First-principles data

With HSE06, we obtain for La6Ge2SiTe3 in C2/m, monoclinic a computed band gap with SOC of 0.00 eV.
Calculations on Na3Pu3SnS8 in R-3m, rhombohedral with r²SCAN yield a computed band gap with SOC of 0.00 eV.
Calculations on Nb3Te5 in P1, triclinic with r2SCAN+rVV10 yield a computed band gap with SOC of 0.00 eV.
With r²SCAN, we obtain for Cr2MnPt9 in P4/mmm, tetragonal a computed band gap with SOC of 0.00 eV.